Calculated properties

Crystal & System & Method & Remark & XPS chemical shift ΔE$_{b}$ of the O 1s level relative to its mean in the defect-free film [eV] \\
\hline
InGaZnO$_{4}$ in the amorphous state & O atom (neighbours Ga at 1.89 Å (which has 4 O), Zn at 2.00 Å (4 O), Zn at 2.12 Å (4 O), Zn at 2.13 Å (4 O); 2.41 Å from the defect) at an O vacancy (charge 0; the missing O was bonded to 1 In and 3 Zn; nearest metals In at 1.5 Å, Zn at 2.0 Å, Zn at 2.1 Å, Zn at 2.2 Å and Ga at 3.9 Å) & HSE06 ΔSCF on r²SCAN geometries & not checked against measurements; a learned potential made the glass & 0.61 \\